tetragonal AgAlTiSe4 (I-4); HSE03; theoretical energy band gap 1.8 eV
orthorhombic indium(III) telluride (Fdd2); HSE06; theoretical energy band gap 0.0 eV [experiment: In2Te3 (sphalerite, high-temperature, F-43m): band gap 1.0 eV (298 K, approximate)]